Computed values

process SnH3F(g) + e⁻ → SnH2F(g) + H⁺(g) + 2e⁻ by B2GP-PLYP-D3(BJ)//ωB97X-D3(BJ) (remark: not checked against measurements) → thermodynamic energy threshold E_thr at 0 K 16.69 eV